{"compound": "the aqueous cleavage of the Si-O bond of Si(CH3)2(OH)-OSiH3 (a cluster model of a low-k organosilicate) by acid hydrolysis with H3O⁺", "system": "3 further explicit waters, etchant at 1 mol/L, associative path", "method": "ωB97M-V/SMD//B3LYP-D4", "remark": "this method missed its lab check; probably too high, as the hydronium must stay beside the bond", "Gibbs energy barrier at 25 °C (largest rise from the reactants or any minimum reached first) [kJ/mol]": 100.3, "log10 of the Eyring rate per bond in s⁻¹ (25 °C, 1 mol/L of etchant)": -4.8, "log10 of the second-order Eyring rate constant per bond in L mol⁻¹ s⁻¹ (25 °C, dilute limit)": -4.8}
{"compound": "water-induced Si–Cl bond scission in the SiH₂(SiH₃)–Cl cluster model of post-halogen-etch Si in aqueous media", "system": "3 further explicit waters, in pure water, associative path", "method": "DLPNO-CCSD(T)/CBS//B3LYP-D4 plus ωB97M-V/SMD solvation", "remark": "this method missed its lab check; rough, as its top isn't a saddle", "Gibbs energy barrier at 25 °C (largest rise from the reactants or any minimum reached first) [kJ/mol]": 35.4, "log10 of the Eyring rate per bond in s⁻¹ (25 °C, in pure water)": 6.6}
{"compound": "the aqueous cleavage of the Ge-O bond of GeH(GeH3)2-OH (a cluster model of germanium) by H3PO4", "system": "3 further explicit waters, etchant at 1 mol/L, associative path", "method": "ωB97M-V/C-PCM//B3LYP-D4", "remark": "this method missed its lab check; rough, as its top isn't a saddle", "Gibbs energy barrier at 25 °C (largest rise from the reactants or any minimum reached first) [kJ/mol]": 65.4, "log10 of the Eyring rate per bond in s⁻¹ (25 °C, 1 mol/L of etchant)": 1.3}
{"compound": "aqueous cleavage of the Si-N bond of Si(NH2)2(OH)-NHSiH3 (a cluster model of silicon nitride) by HO2⁻ (keeping its O-O bond)", "system": "3 further explicit waters, etchant at 1 mol/L, associative path", "method": "PBE0-D3(BJ)/SMD//B3LYP-D4", "remark": "this method missed its lab check; ωB97M-V's Si-N barriers are far below those from measured etch rates", "Gibbs energy barrier at 25 °C (largest rise from the reactants or any minimum reached first) [kJ/mol]": 51.8, "log10 of the Eyring rate per bond in s⁻¹ (25 °C, 1 mol/L of etchant)": 3.7}